DFT results

HfZrO4 (Pc), N on O's site next to W on Hf's site, polar orthorhombic phase, Hf and Zr in alternate (001) planes, charge 0, spin 1/2, on the O site with 2 Hf and 1 Zr at a mean 2.11 Å, about C1 symmetry, nucleus: Zr with 7 O at 2.04 to 2.28 Å, 3.4 Å from the atom with the most spin / HSE06 (remark: hardly checked against measurements for such a metal; the isotropic part lacks core polarization) / axial hyperfine parameter b of ⁹¹Zr (defined by A∥ = a + 2b) -0.86 MHz
cassiterite (SnO$_{2}$), defect pair of Zr substituting for Sn and a Sn vacancy defect, lowest-energy state along the hop path / PBEsol (remark: not checked against measurements) / P$_{min}$ (q = -4, E$_{F}$ at VBM), lowest principal value of the elastic dipole tensor P$_{ij}$ (P > 0 for expansion) 12.7 eV / elastic dipole tensor, middle principal component, q = -4, E$_{F}$ at VBM, positive if the defect expands the lattice 16.8 eV / maximum principal elastic dipole, charge -4, E$_{F}$ − E$_{VBM}$ = 0 (positive for expansion) 18.2 eV
gas-phase dissociation La(NH2)(OEt)2 → La(OEt)2 + NH2 / r2SCAN-D4//ωB97X-D3(BJ) (remark: not checked against measurements) / bond dissociation energy (BDE) at 0 K 3.62 eV
polar orthorhombic (Pca21) HfO2 with Ce on 12.5% of the cation sites, (001) film at -2% biaxial strain, one quasi-random Hf28Ce4O64 cell / LDA (remark: not checked against measurements) / unit-cell dimension a 5.114 Å / lattice parameter b 4.932 Å / c-axis lattice constant 5.138 Å
Mo (Im$\bar{3}$m), solute Os atoms / PBEsol on r2SCAN geometries (remark: the same calculation in r2SCAN missed its lab check on differences between solutes) / equilibrium vacancy-mechanism diffusion activation energy Q, measured from its lowest-energy site 3.84 eV
HCOOH* dissociation to COOH* + H* on O/Ru(10$\bar{1}$5) with 8.9 O atoms/nm², surface cell area 1.35 nm² / RPBE//rev-vdW-DF2 (remark: not checked against measurements; the search may have missed a lower arrangement of the layer) / ΔE$_{rxn}$ (species adsorbed separately) 0.61 eV
Mn at the Σ3 (111)[1-10] symmetric tilt grain boundary in fcc Ir, most stable site, one solute atom per 0.77 nm² / r2SCAN / solute-to-nearest-Ir distance for the Mn solute 2.71 Å / QTAIM charge of the Mn solute 1.00 e / Hirshfeld magnetic moment of the manganese solute 3.47 μB / atomic volume of the Mn solute (Voronoi) 14.1 Å^3
diamond cubic Si, defect pair of a substitutional Bi dopant and a substitutional Zn dopant, charge 0, spin 1/2, about Cs symmetry, nucleus: Si with 4 Si at 2.35 to 2.36 Å, 3.76 Å from the atom with the most spin / DD-PBE0 on HSE06 geometries (remark: probably depends on the cell's size) / atomic spin population (Voronoi partitioning) 0.029 electrons
Cl-substituted α-quartz SiO$_{2}$(0001) (3.5 O nm⁻² removed from the clean siloxane surface, 2 Cl added per O removed), 1.44 nm² surface cell / r2SCAN+rVV10 (remark: a rebuilt layer, which a real surface needn't reach) / vacuum-level shift ΔE$_{vac}$ from the unmodified surface, with the slab-interior potential as reference -0.02 eV
aqueous oxidation of the Si-H bond in Si(OH)$_{3}$-H by H$_{2}$O$_{2}$ with HCl, 3 more explicit waters, c(etchant) = 1 mol/L, etchant preassembled, oxidation in multiple steps / ωB97M-V/SMD//B3LYP-D4 (remark: this method missed its lab check) / ΔE‡_elec(gas) contribution to ΔG‡ (25 °C) 59.7 kJ/mol / solvation part of ΔG$_{act}$ (continuum model, T = 25 °C) -0.3 kJ/mol / zero-point correction to the Gibbs free energy barrier at 25 °C -0.6 kJ/mol / thermal enthalpy component of the free energy barrier at 25 °C -2.3 kJ/mol / entropic contribution (−TΔS‡) to the Gibbs free energy of activation at 25 °C 55.3 kJ/mol
amorphous mixed oxide of indium, gallium and zinc in the atomic proportions 2:1:1, Zn atom (bonded to 4 O at 1.87 to 2.32 Å), quenched structure 8, no defects / HSE06 on r2SCAN geometries (remark: such values missed their lab check; a learned potential made the glass; the sign means little, as η is near 1) / ⁶⁷Zn NQCC (C_Q) 37.2 MHz
Si–N bond cleavage in Si(NH$_{2}$)(OH)$_{2}$-NH$_{2}$ (a silicon nitride cluster model) by OH⁻ with N(CH$_{3}$)$_{4}$⁺ in aqueous solution, associative route in 1 M pre-associated etchant with 3 extra explicit solvent waters / r2SCAN-D4/SMD//B3LYP-D4 (remark: this method missed its lab check; in ωB97M-V/SMD it lies below a neighboring minimum, so is no barrier from that side) / Gibbs energy ΔG at 25 °C of transition state 3 (silicon–nitrogen bond cleavage accompanied by hydrogen transfer) referenced to infinitely separated reactants 0.6 kJ/mol
Ag(111) slab, initially bare, with O surface coverage of 4.6 atoms per square nanometre, reaction H2O(g) → O(surface) + H2(g), 0.86 nm² surface cell / RPBE//r2SCAN+rVV10 (remark: r2SCAN+rVV10 missed its lab check; a rebuilt layer, which a real surface needn't reach) / ΔE$_{r}$ averaged over coverage from 0 to this value 2.29 eV
pristine In$_{0.5}$Ga$_{0.5}$As(110), N atom (bonded to 2 C and Si, and to In of the surface) of intact adsorbed SiMe2(NMe2)2, at a coverage of 0.69/nm² / PBEsol ΔSCF on r2SCAN+rVV10 geometries (remark: its lab check passed, but had no case like this; the alloy is an ordered stand-in) / N 1s core ionization energy (relative to the vacuum level of the surface with no adsorbate, calibrated using one experimental peak) 404.08 eV
perovskite (SrTiO$_{3}$)_8 cell with In occupying 1 and Nb occupying 1 of the Ti positions, energetically preferred among sampled configurations, mechanically free, P1 structure / PBEsol (remark: not checked against measurements) / frequency of the lowest optical mode at Γ in the 40-atom cell without LO-TO splitting 41 cm⁻¹ / maximum zone-center optical frequency ω$_{max}$ for the 40-atom cell excluding LO-TO splitting 822 cm⁻¹
NiSi (Pnma), zirconium atoms randomly occupying silicon lattice sites, c = 12.0/100 per lattice site, or 24% relative to Si sites only, static ions, directional average / LDA + Kubo-Greenwood on PBEsol geometries (remark: the lattice partly rebuilt itself on relaxing; a cell changed shape, which a film might not allow; not fully relaxed) / ρ$_{0}$ 201 uOhm cm / concentration-normalised residual resistivity of the defects 17 μΩ cm per % of sites
a shorted capacitor of wurtzite Al0.67Sc0.33N (0001) between Al(111) electrodes, 8 cation planes thick, ordered alloy with zigzag chains of the rarer cation, fcc Al strained to fit the film, abrupt single-domain model, polarized from bottom to top, with one N moved from the film's outermost layer into the electrode at the bottom interface, one per 55 Å², neutral cell, planes counted from the interface that the polarization points away from / r2SCAN+rVV10 (remark: not checked against measurements; an electrode reconstructed) / PDOS of cation plane 7 at the Fermi level 0.0070 per eV per cation / PDOS of cation plane 8 at the Fermi level 0.045 per eV per cation
InGaZnO$_{4}$ (P2/m), defect pair of a Zn antisite on the Ga site and a Ga vacancy defect, cation-ordered cell, M = 2 μB at charge 0, M = 1 μB at charge -1 / HISS (remark: such values missed their lab check) / lattice relaxation energy in charge state 0, starting from the relaxed structure of charge state -1 1.74 eV / lattice relaxation energy in charge state -1, starting from the relaxed structure of charge state 0 1.90 eV
amorphous HfO2 with 6.7 F per nm², surface Hf atom (bonded to 3 O and 3 F, and to As of the adsorbate; 2.7 Å below the adsorbate-free surface's top heavy atom) beside intact adsorbed AsH3, coverage 0.84 per nm² / HSE06 ΔSCF on r2SCAN+rVV10 geometries (remark: its lab check passed, but had no case like this; one small patch, and a learned potential made the glass; the surface is metastable, as it has a lower form; a bond of the surface opens; less sure for a transition metal in a compound) / Hf 4f7/2 binding energy shift relative to the substrate peak 0.63 eV
aqueous Si(OSiH$_{3}$)F$_{2}$-OSiH$_{3}$ + F⁻ reaction (Si–O cleavage, SiO$_{2}$ cluster model), +2 explicit H2O, 1 M etchant, associative route, 2nd alternative to the lowest route found / PBE0-D3(BJ)/SMD//B3LYP-D4 (remark: this method missed its lab check; rough, as a constrained structure stands in for a saddle) / Gibbs free energy barrier at 25 °C (largest rise from the reactants or any preceding minimum) 62.5 kJ/mol
α-Al$_{2}$O$_{3}$ (R$\bar{3}$c), As substituting for Al, spin-polarized, total moment 1 μB at charge state +1 and 0 μB at charge state 0 / HISS (remark: one charge is never the lowest (negative U); such values missed their lab check) / lattice relaxation energy in charge state +1, starting from the relaxed structure of charge state 0 1.55 eV / Huang–Rhys factor S for relaxation in charge state +1 from the geometry of charge state 0 21 / accepting-mode phonon energy ħΩ for charge state +1, along the +1/0 configuration coordinate 68 meV / lattice relaxation energy in charge state 0, starting from the relaxed structure of charge state +1 1.77 eV / Huang–Rhys factor S for relaxation in charge state 0 from the geometry of charge state +1 23 / accepting-mode phonon energy ħΩ for charge state 0, along the +1/0 configuration coordinate 70 meV
amorphous Ga-Zn mixed oxide with a molar Ga-to-Zn ratio of 1:1, O atom (bonded to 1 Ga and 3 Zn at 1.92 to 2.09 Å), quenched structure 5, no defects / HSE06 on r2SCAN geometries (remark: such values missed their lab check; a learned potential made the glass) / ¹⁷O quadrupolar coupling constant C_Q -2.60 MHz
wurtzite AlN (P63mc), Hf on Al's site next to Si on Al's site, in its lowest form at each charge / HSE06 (remark: not checked against measurements) / ΔE^f (q = 0, hydrostatic, ΔV/V$_{0}$ = -1.5%) 156 meV / ΔE^f (q = 0, hydrostatic, ΔV/V$_{0}$ = +1.5%) -154 meV / change in defect formation energy at -2% biaxial strain in the (001) plane for charge state 0 240 meV / change in defect formation energy at +2% biaxial strain in the (001) plane for charge state 0 -315 meV / change in defect formation energy at -1% strain under uniaxial stress along [100] for charge state 0, most favorable orientation 16 meV / change in defect formation energy at +1% strain under uniaxial stress along [100] for charge state 0, most favorable orientation -78 meV
the reaction CH2CHCH2O* + O* → CH2CHCHO* + OH* on Ni(111) / r2SCAN+rVV10//rev-vdW-DF2 (remark: the same calculation in rev-vdW-DF2 missed its lab check) / E$_{a}$ relative to separately adsorbed reactants 1.38 eV
the aqueous equilibrium [Ir(H2O)6]³⁺ + C2H3N3 ⇌ [Ir(C2H3N3)(H2O)5]³⁺ + H2O, ligand, in any protonation state: 1,2,4-triazole / ωB97M-V/SMD//B3LYP-D4 with no outer waters (remark: this method missed its lab check; the method's mean absolute error on like measurements is 9.3 log units) / log₁₀ K$_{bind}$ (25 °C) 11.1 / standard reaction free energy ΔG° at 25 °C -63.4 kJ/mol
monolayer WS$_{2}$ capped with amorphous HfO$_{2}$, O atom (bonded to 2 Hf at 1.93 to 1.96 Å with an angle of 139°; 3.7 Å from the defect's centre; 6.6 Å into the amorphous HfO2 from the other interface) at an O vacancy (charge 0; 6.2 Å into the amorphous HfO2 from the interface) in a stack / PBEsol ΔSCF on HSE06+D3(BJ) geometries (remark: atoms' shifts narrowly missed their lab check; one small model of the interface) / ΔBE (O 1s, same atom, with defect minus without) -0.08 eV / O 1s chemical shift due to initial-state effects, relative to the same atom in the defect-free system -0.07 eV / O 1s chemical shift due to final-state effects, relative to the same atom in the defect-free system -0.01 eV
hafnon (HfSiO$_{4}$), defect pair of Al substituting for Si and an interstitial H atom, charge 0, atom: O with 1 H at 0.99 Å, 1 Al at 1.80 Å and 2 Hf at 2.20 to 2.40 Å, 1.0 Å from the defect / HSE06 ΔSCF on r2SCAN geometries (remark: such values missed their lab check) / O 1s core-level shift relative to the perfect crystal 1.75 eV
elementary step Al(CH$_{3}$CH(CH$_{2}$)CH$_{3}$)2(CH$_{2}$CHCH$_{2}$)* → Al(CH$_{3}$CH(CH$_{2}$)CH$_{3}$)2* + CH$_{2}$CHCH$_{2}$* on the Al-terminated NiAl(100) surface / r2SCAN+rVV10//rev-vdW-DF2 (remark: the same calculation in rev-vdW-DF2 missed its lab check) / intrinsic activation energy of the surface step, from the adsorbed reactant 0.34 eV / transition-state energy referenced to the vapour-phase reactant -2.91 eV
bare β-Si$_{3}$N$_{4}$ (0001) surface, surface N atom (bonded to Si, and to S of the adsorbate; 1.1 Å above the adsorbate-free surface's top heavy atom; one of 2 alike) beside reacted SF6 (split into F2S (on N) and 4 × F (on Si)), at a coverage of 0.67/nm² / r2SCAN on r2SCAN+rVV10 geometries (remark: the surface is metastable, as it has a lower form; other products may be lower) / Bader effective charge of nitrogen in the ground state -1.85 e / q$_{Bader}$(N) with the core hole (hole charge included) -1.43 e / difference between the highest and lowest initial-state N 1s shifts of like atoms 0.16 eV
reaction RhCl3* + Si* → RhCl2* + SiCl* on Si-terminated MnP-type RhSi(011) (axes b < a < c) precovered with 12.6 Si per nm², surface cell area 1.58 nm² / harmonic transition-state theory on optB88-vdW//rev-vdW-DF2 (remark: the same calculation in rev-vdW-DF2 missed its lab check on clean surfaces' barriers; the surface itself rearranges; the layer rearranges into a higher form than its reference, and a lower one may exist; it may split as it lands; the barrier may be too high, as the path starts above the reactants' lowest state; the search may have missed a lower arrangement of the layer; may be too fast, as any rise to the separated fragments isn't counted; further bonds break past the saddle) / log10 of the forward rate constant in s⁻¹ at 200 °C, per site at unit coverages -10.3 / log10 of the forward rate constant in s⁻¹ at 300 °C, per site at unit coverages -6.2 / log10 of the forward rate constant in s⁻¹ at 400 °C, per site at unit coverages -3.4
m-HfO$_{2}$(010) sandwiched by Pt(111) electrodes, O atom (bonded to 1 Si at 1.68 Å and 2 Hf at 2.06 to 2.17 Å; bonded to the added Si; 3.9 Å into the monoclinic HfO2(010) from the electrode's outer plane) at Si on Hf's site (3.2 Å into the monoclinic HfO2(010) from the electrode's outer plane) in a stack / r2SCAN ΔSCF (remark: atoms' shifts narrowly missed their lab check; one small model of the interface; atoms move off their sites; the shift's zero is unsure by a few tenths of an eV) / O 1s CLS vs. the average BE 3–5.5 Å from the metal in defect-free m-HfO$_{2}$(010) 0.64 eV
bare MgO(100), surface Mg atom (bonded to 5 O, and to F of the adsorbate; 0.2 Å above the adsorbate-free surface's top heavy atom; one of 2 alike) beside reacted NF3 (split into FN (on Mg and O) and 2 × F (on Mg)), coverage 0.71 per nm² / HSE06 ΔSCF on r2SCAN+rVV10 geometries (remark: its lab check passed, but had no case like this; other products may be lower) / Mg 2p3/2 binding energy shift relative to the substrate peak 0.62 eV